## C7H7N2SBr (C2/c)
r2SCAN+D4 results
density: 1.76 g/cm³
energy above competing phases: 244 meV/atom

## tetragonal pentatantalum trisilicide
PBEsol results
density: 13.15 g/cm³
energy above competing phases: -58 meV/atom
states at Fermi level: 0.36 per eV per atom
measured: density = 13.06 g/cm³ (X-ray)

## triclinic Cs3Mn3V4O16 (P-1)
r2SCAN+U results
density: 3.89 g/cm³
energy above competing phases: -18 meV/atom

## orthorhombic CrVW2O8 (Cmmm)
r2SCAN+U results
density: 7.67 g/cm³
energy above competing phases: -1 meV/atom

## tetragonal Fe3CoAl4 (P4/mmm)
r2SCAN results
density: 5.66 g/cm³
energy above competing phases: 15 meV/atom
cohesive energy: 4.44 eV/atom
states at Fermi level: 0.23 per eV per atom

## Ca2VO3 (C2/m)
r2SCAN+U results
density: 4.03 g/cm³
energy above competing phases: 35 meV/atom

## Ca2Zn3Sn6 (Cmcm)
r2SCAN results
density: 6.06 g/cm³
energy above competing phases: 36 meV/atom
cohesive energy: 2.83 eV/atom
states at Fermi level: 0.23 per eV per atom

## rhombohedral YZr3Al8 (R3m)
r2SCAN results
density: 4.40 g/cm³
energy above competing phases: 22 meV/atom
cohesive energy: 4.74 eV/atom
states at Fermi level: 0.42 per eV per atom